At the rev-vdW-DF2 level, SiFI_ads → SiF_ads + I_ads on silicon-terminated CoSi₂(111) (remark: not checked against measurements) shows a ΔE_rxn (species adsorbed separately) of -0.36 eV.
At the rev-vdW-DF2 level, the reaction Al(CH3)F2* → AlF2* + CH3* on W(110) (remark: this method puts whole depositions too far uphill) shows a ΔE_rxn (species adsorbed separately) of -0.36 eV.